Simulation summary

| formula | space group | functional | remark | Pugh's ratio B/G | longitudinal sound velocity vL [km s⁻¹] | transverse speed of sound [km s⁻¹] | average sound velocity [km s⁻¹] | θ_Debye [K] | glass limit of κ_lat [W/m·K] |
|---|---|---|---|---|---|---|---|---|---|
| CaSc2Pd4Zn | R-3m | r²SCAN | metallic, and in good metals electrons carry most of the heat | 2.74 | 3.71 | 1.84 | 2.06 | 235 | 0.60 |
| LiTlTiF6 | P312 | r²SCAN | - | 2.49 | 3.32 | 1.70 | 1.90 | 226 | 0.59 |
| strontium orthogermanate | Ama2 | r²SCAN | - | 2.22 | 5.11 | 2.71 | 3.03 | 362 | 0.94 |
| Ti8NiAu3 | P4/mmm | r²SCAN | metallic, and in good metals electrons carry most of the heat | 2.47 | 5.09 | 2.61 | 2.92 | 343 | 0.89 |